DFT results

Task: estimate the r2SCAN0 result for orthorhombic ordered GaP₀.₂As₀.₆Sb₀.₂ [No. 44].
Answer: calculated smallest direct gap 1.982 eV

Task: estimate the r2SCANh result for zinc-blende indium mononitride (-1.2% biaxial strain in the (001) plane).
Answer: calculated smallest direct gap 0.413 eV
Experimentally, unstrained InN (zincblende, F-43m) has a band gap of 0.61 eV (direct).

Q: What does r2SCAN-L give for zinc-blende lanthanum mononitride?
A: The calculated smallest direct gap is 2.275 eV.

Q: What does DFT (PBEsol) give for orthorhombic BaZnO₂ (barium zinc oxide) [No. 63] (-1.5% biaxial strain in the (001) plane)?
A: The calculated smallest direct gap is 2.439 eV.

Q: What does hybrid DFT (HSE06) give for rhombohedral HfGe₄SiN₈ [No. 160]?
A: The calculated smallest direct gap is 2.764 eV.

Task: estimate the hybrid DFT (HSE06) result for cubic ordered Sn₀.₅Ge₀.₅ [No. 216] (+4.5% biaxial strain in the (001) plane) (remark: doubtful).
Answer: calculated smallest direct gap 0.549 eV

Task: estimate the hybrid DFT (HSE06) result for tetragonal SnMg₃O₄ [No. 115].
Answer: calculated smallest direct gap 0.784 eV

Q: What does hybrid DFT (HSE06) give for VNO [I41md]?
A: The calculated smallest direct gap is 1.566 eV and the hole mass (harmonic mean over directions) is 0.464 m_e.